First-principles data

NiSi2, B step (close-packed, with a triangular microfacet) on the (111) surface, fluorite structure, unreconstructed, terrace ending in a whole Si-Ni-Si layer, one layer high, from the vicinal (331) surface with terraces 7.7 Å wide, third lowest-energy edge termination in PBEsol at midway chemical potentials, whose least coordinated atom is Si with 4 neighbours, with 1 more Si atom per period than the crystal and its terraces would have | r²SCAN+rVV10 on rescaled PBEsol geometries (remark: this method missed its lab check) | step-edge formation energy per repeat (Δμ at the centre of the window between the elemental limits) 1009 meV | formation energy per unit length of step edge (chemical potentials centered between the pure-element bounds) 265.5 meV/Å | step formation energy per period in the Ni-rich limit (μ_Ni of pure Ni) 1281 meV | step formation energy per period in the Si-rich limit (μ_Si of pure Si) 738 meV